Task: estimate the DFT-r2SCAN result for orthorhombic Al1 Au3 Ga2(001) surface (Pmmn, no. 59) (thickness t = 15.7 Å).
Answer: DOS near EF (about ±0.2 eV) 0.275 states/eV per atom

Q: What does DFT-r2SCAN give for a freestanding sheet of Bi2Te3-type In₂Te₃ (R-3m, no. 166) (N = 2 layers)?
A: The DOS near EF (about ±0.2 eV) is 0.315 states/eV per atom.

Task: estimate the DFT-PBEsol result for a (110) film of VPd2Cu (about 8 Å thick, with Ni for the outermost Cu).
Answer: DOS near EF (about ±0.2 eV) 1.180 states/eV per atom, spin polarisation near the Fermi level -14.75 % and maximum local spin moment 1.401 μB

Task: estimate the DFT-PBEsol result for a (010)-oriented film of Ru1 Ta1 (approx. thickness 10 Å, Ni instead of the outermost Ru).
Answer: DOS near EF (about ±0.2 eV) 1.250 states/eV per atom